DFT results

formula	system	functional	remark	result
amorphous oxide of In and Ga in the atomic ratio 1:5	Ga atom (bonded to 5 O; to 4 O without the defect; 2.37 Å from the defect) at interstitial H (charge -1; as a hydroxyl; nearest metals Ga at 2.4 Å, Ga at 2.7 Å, In at 2.7 Å, Ga at 2.8 Å and In at 3.2 Å)	HSE06 on r2SCAN geometries	such values missed their lab check; a learned potential made the glass; it may ionize in a larger cell; metals trap two of the electrons, and in HSE06 such forms are almost never as stable as charge +1; the sign means little, as η is near 1	quadrupole coupling C_Q of ⁷¹Ga 17.2 MHz
amorphous InGaZnO₄ (a-InGaZnO₄)	Ga atom (bonded to 4 O; 3.77 Å from the defect) at an O vacancy (charge +2; the missing O was bonded to 1 In, 1 Ga and 2 Zn; nearest metals Zn at 1.9 Å, Ga at 2.0 Å, Zn at 2.4 Å, In at 2.5 Å and Ga at 3.2 Å)	HSE06 on r2SCAN geometries	such values missed their lab check; a learned potential made the glass	quadrupole coupling C_Q of ⁷¹Ga -11.9 MHz
amorphous indium gallium zinc oxide with an atomic ratio of In:Ga:Zn = 1:4:1	Ga atom (bonded to 4 O; 2.80 Å from the defect) at an O vacancy (charge 0; the missing O was bonded to 1 In, 2 Ga and 1 Zn; nearest metals Ga at 1.5 Å, Zn at 1.8 Å, In at 2.3 Å, Ga at 2.8 Å and Zn at 3.1 Å)	HSE06 on r2SCAN geometries	such values missed their lab check; a learned potential made the glass; the sign means little, as η is near 1	quadrupole coupling C_Q of ⁷¹Ga 14.7 MHz
amorphous oxide of In and Ga in the atomic ratio 1:2	Ga atom (neighbours O at 1.89, 1.89, 1.91, 2.00 and 2.07 Å; nearest metal Ga at 3.08 Å; 2.56 Å from the defect) at interstitial H (charge +1; as a hydroxyl; nearest metals Ga at 2.3 Å, Ga at 2.5 Å, Ga at 2.6 Å, In at 2.8 Å and In at 2.9 Å)	HSE06 on r2SCAN geometries	such values missed their lab check; a learned potential made the glass	quadrupole coupling C_Q of ⁷¹Ga 35.0 MHz; field-gradient asymmetry η 0.35